Calculated properties

With GW (G₀W₀@PBE), we obtain for Pb2AlNbO6 in P4/mmm (+2% biaxial strain in the (001) plane) a computed band gap of 2.07 eV.
With PBEsol, we obtain for Cu$_2$InAlO$_4$ in C2/m (ε = +1% along [100], all other strain components zero) a computed band gap of 0.86 eV.
With PBEsol, we obtain for PtFeNi$_6$ in Fm$\bar{3}$m ((001) plane strained biaxially by -0.75%) a computed band gap of 0.00 eV.
With PBEsol+D3(BJ), we obtain for MgCdSSe in P3m1 ((10$\bar{1}$0) plane strained biaxially by +1.2%) a computed band gap of 1.14 eV.